{"formula": "R-type H-MoTe2 homobilayer undergoing interlayer translation from AbA BcB to AbA CaC registry", "case": "under a vertical pressure of 2 GPa, sites lettered from the bottom, anions in capitals", "xc": "rev-vdW-DF2", "remark": "the same calculation in r2SCAN+rVV10 missed its lab check; sensitive to the choice of valence shells", "shear DW width (FK model) [nm]": 2.39}
{"formula": "parallel InSe bilayer along the AbbA BccB → AbbA CaaC sliding path", "case": "at +4% biaxial strain, sites lettered from the bottom, anions in capitals", "xc": "optB86b-vdW", "remark": "the same calculation in r2SCAN+rVV10 missed its lab check; sensitive to the choice of valence shells", "shear DW width (FK model) [nm]": 2.89}
{"formula": "antiparallel bilayer SnS2 sliding from AbC AcB to AbC BaC stacking", "case": "under a vertical pressure of 4 GPa, sites lettered from the bottom, anions in capitals", "xc": "r2SCAN+rVV10", "remark": "this method missed its lab check", "shear DW width (FK model) [nm]": 2.19}
{"formula": "antiparallel bilayer SnSe2 sliding from AbC AcB to AbC BaC stacking", "case": "under a vertical pressure of 1 GPa, sites lettered from the bottom, anions in capitals", "xc": "LDA", "remark": "the same calculation in r2SCAN+rVV10 missed its lab check", "shear DW width (FK model) [nm]": 2.27}
{"formula": "two-quintuple-layer α-In2Se3 slab (tetrahedral sides adjoining the van der Waals gap) during interlayer slip from AcBbA-BcCaB to AcBbA-CaAbC", "case": "sites lettered from the bottom, anions in capitals", "xc": "r2SCAN+rVV10", "remark": "this method missed its lab check; a layer's own planes slip at some shifts, so it may keep its form only by symmetry", "shear DW width (FK model) [nm]": 3.68}
{"formula": "stack of two identically oriented WSe2 monolayers gliding from the AbA BcB to the AbA CaC arrangement", "case": "under a vertical pressure of 0.5 GPa, sites lettered from the bottom, anions in capitals", "xc": "r2SCAN+rVV10", "remark": "this method missed its lab check", "shear DW width (FK model) [nm]": 4.03}
{"formula": "antiparallel bilayer ZrSe2 sliding from AbC AcB to AbC BaC stacking", "case": "at -2% biaxial strain, sites lettered from the bottom, anions in capitals", "xc": "rev-vdW-DF2", "remark": "the same calculation in r2SCAN+rVV10 missed its lab check; rough, as the gap is nearly or fully closed; sensitive to the choice of valence shells", "shear DW width (FK model) [nm]": 4.40}
{"formula": "stack of two identically oriented MoS2 monolayers gliding from the AbA BcB to the AbA CaC arrangement", "case": "under a vertical pressure of 1 GPa, sites lettered from the bottom, anions in capitals", "xc": "LDA", "remark": "the same calculation in r2SCAN+rVV10 missed its lab check", "shear DW width (FK model) [nm]": 2.99}
{"formula": "R-stacked bilayer BN switching from Ab Bc to Ab Ca stacking by interlayer sliding", "case": "at -1% biaxial strain, sites lettered from the bottom, anions in capitals", "xc": "rev-vdW-DF2", "remark": "the same calculation in r2SCAN+rVV10 missed its lab check; sensitive to the choice of valence shells", "shear DW width (FK model) [nm]": 7.07}
{"formula": "stack of two identically oriented MoSe2 monolayers gliding from the AbA BcB to the AbA CaC arrangement", "case": "sites lettered from the bottom, anions in capitals", "xc": "optB86b-vdW", "remark": "the same calculation in r2SCAN+rVV10 missed its lab check; sensitive to the choice of valence shells", "shear DW width (FK model) [nm]": 3.78}
{"formula": "antiparallel bilayer HfSe2 sliding from AbC AcB to AbC BaC stacking", "case": "at +4% biaxial strain, sites lettered from the bottom, anions in capitals", "xc": "r2SCAN+rVV10", "remark": "this method missed its lab check", "shear DW width (FK model) [nm]": 4.51}
{"formula": "stack of two identically oriented WS2 monolayers gliding from the AbA BcB to the AbA CaC arrangement", "case": "under a vertical pressure of 1 GPa, sites lettered from the bottom, anions in capitals", "xc": "r2SCAN+rVV10", "remark": "this method missed its lab check", "shear DW width (FK model) [nm]": 3.83}
{"formula": "antiparallel bilayer HfS2 sliding from AbC AcB to AbC BaC stacking", "case": "under a vertical pressure of 1 GPa, sites lettered from the bottom, anions in capitals", "xc": "rev-vdW-DF2", "remark": "the same calculation in r2SCAN+rVV10 missed its lab check; sensitive to the choice of valence shells", "shear DW width (FK model) [nm]": 3.94}